DFT results

amorphous In-Ga-Zn-O (In:Ga:Zn = 3:1:1), O atom (bonded to 3 In; 1.87 Å from the defect) at interstitial H (charge +1; as a hydroxyl; nearest metals In at 2.5 Å, Ga at 2.6 Å, In at 2.7 Å, In at 2.7 Å and In at 2.8 Å) by DFT-r2SCAN (remark: not checked against measurements; a learned potential made the glass; without the cell's charged background, about 0.2 eV higher per unit of positive charge; with the core hole its sign may differ) -> initial-state chemical shift of the O 1s binding energy from its mean in the defect-free film 0.09 eV, initial-state oxygen 1s core-electron binding energy minus that of the same atom without the defect 0.38 eV
low-density amorphous InGaZnO4 (5.53 g/cm³), O atom (bonded to 1 In and 2 Zn; 3.50 Å from the defect) at an O vacancy holding one H (charge +1; as H on metal; the missing O was bonded to 1 Ga and 3 Zn; nearest metals Ga at 1.9 Å, Zn at 2.1 Å, Zn at 2.7 Å, Zn at 3.3 Å and Zn at 3.4 Å) by DFT-r2SCAN (remark: not checked against measurements; a learned potential made the glass; without the cell's charged background, about 0.2 eV higher per unit of positive charge; with the core hole its sign may differ) -> initial-state chemical shift of the O 1s binding energy from its mean in the defect-free film -0.46 eV, initial-state oxygen 1s core-electron binding energy minus that of the same atom without the defect 0.25 eV
amorphous In-Ga-Zn oxide (In:Ga:Zn = 1:1:2), O atom (bonded to 1 In, 1 Ga and 1 Zn; 3.89 Å from the defect) at an O vacancy (charge +2; the missing O was bonded to 2 Ga and 1 Zn; nearest metals Ga at 2.1 Å, Zn at 2.4 Å, Zn at 3.1 Å, Ga at 3.2 Å and Zn at 3.5 Å) by DFT-r2SCAN (remark: not checked against measurements; a learned potential made the glass; without the cell's charged background, about 0.2 eV higher per unit of positive charge; with the core hole its sign may differ) -> initial-state chemical shift of the O 1s binding energy from its mean in the defect-free film -0.92 eV, initial-state oxygen 1s core-electron binding energy minus that of the same atom without the defect -0.15 eV
amorphous In-Ga-Zn-O (In:Ga:Zn = 10:1:1), O atom (bonded to 3 In and 1 Zn; 3.31 Å from the defect) at an O vacancy holding one H (charge +1; as H on metal; the missing O was bonded to 2 In and 1 Ga; nearest metals Ga at 2.0 Å, In at 2.4 Å, In at 2.7 Å, In at 3.1 Å and In at 3.3 Å) by DFT-r2SCAN (remark: not checked against measurements; a learned potential made the glass; without the cell's charged background, about 0.2 eV higher per unit of positive charge; with the core hole its sign may differ) -> initial-state chemical shift of the O 1s binding energy from its mean in the defect-free film 0.54 eV, initial-state oxygen 1s core-electron binding energy minus that of the same atom without the defect 0.18 eV